ScSbSe₃ (space group P2₁/m) was studied in r²SCAN+D4, where its density equals 5.06 g/cm³ and its energy above competing phases equals 26 meV/atom. Li₂Ni₅O₉ (space group P1) was studied in DFT (r2SCAN), where its density equals 5.00 g/cm³, its energy above competing phases equals 40 meV/atom and its cohesive energy equals 4.53 eV/atom. Hf₃Ta₂B₆ (space group Cmmm) was studied in DFT (r2SCAN), where its density equals 12.72 g/cm³, its energy above competing phases equals 11 meV/atom, its cohesive energy equals 7.45 eV/atom and its states at Fermi level equals 0.24 per eV per atom. Tb₄GeSi₃ (space group Pmm2) was studied in DFT (r2SCAN), where its density equals 7.45 g/cm³, its energy above competing phases equals 6 meV/atom and its states at Fermi level equals 0.48 per eV per atom. Within DFT-PBEsol, Sc₂ZnN (space group P6₃/mmc) is found to have a density of 4.56 g/cm³, an energy above competing phases of 139 meV/atom and a states at Fermi level of 0.97 per eV per atom. CaLa₂In₃ (space group P4/mmm) was studied in DFT (r2SCAN), where its density equals 6.09 g/cm³, its energy above competing phases equals 16 meV/atom, its cohesive energy equals 3.48 eV/atom and its states at Fermi level equals 0.74 per eV per atom. Within DFT (r2SCAN), ZrTiSi₂ (space group Pmn2₁) is found to have a density of 5.00 g/cm³, an energy above competing phases of 20 meV/atom, a cohesive energy of 5.79 eV/atom and a states at Fermi level of 0.24 per eV per atom. NdFe6Ga6 (space group Immm) was studied in DFT (r2SCAN), where its density equals 7.88 g/cm³, its energy above competing phases equals 38 meV/atom and its states at Fermi level equals 0.52 per eV per atom. Within DFT (r2SCAN), shirokshinite (KNaMg₂Si₄O₁₀F₂) is found to have a density of 2.90 g/cm³, an energy above competing phases of -32 meV/atom and a cohesive energy of 5.78 eV/atom. CaCu4As2 (space group R-3m) was studied in DFT (r2SCAN), where its density equals 6.65 g/cm³, its energy above competing phases equals 15 meV/atom, its cohesive energy equals 3.75 eV/atom and its states at Fermi level equals 0.19 per eV per atom. Within DFT (r2SCAN), Co₂TiSi (space group Fm3̄m) is found to have a density of 6.91 g/cm³, an energy above competing phases of -99 meV/atom, a cohesive energy of 5.37 eV/atom and a states at Fermi level of 0.20 per eV per atom. Within DFT (r2SCAN), Ca₃Rh₇B₂ (space group R3̄m) is found to have a density of 7.67 g/cm³, an energy above competing phases of 36 meV/atom, a cohesive energy of 5.26 eV/atom and a states at Fermi level of 0.62 per eV per atom.